First-principles data

Q: What does DFT (r2SCAN) give for LaRhBN in No. 129?
A: The resistivity at 300 K is 18.0 μΩ cm.

Q: What does DFT-PBEsol give for PuBi in Fm-3m?
A: The resistivity at 300 K is 54.0 μΩ cm.

Task: estimate the PBEsol+SOC result for Nb5Sb4 in No. 87.
Answer: resistivity at 300 K 48.0 μΩ cm

Task: estimate the DFT (r2SCAN) result for CoGa3 in No. 136.
Answer: resistivity at 300 K 71.0 μΩ cm

Task: estimate the DFT-PBEsol result for NiPd in No. 12.
Answer: resistivity at 300 K 2.9 μΩ cm

Q: What does DFT (r2SCAN) give for Rb2Hg7 in No. 164?
A: The resistivity at 300 K is 73.0 μΩ cm.

Q: What does DFT (r2SCAN) give for Ti3Se in Cmcm?
A: The resistivity at 300 K is 87.0 μΩ cm.

Task: estimate the DFT (r2SCAN) result for B2 MgAu.
Answer: resistivity at 300 K 5.8 μΩ cm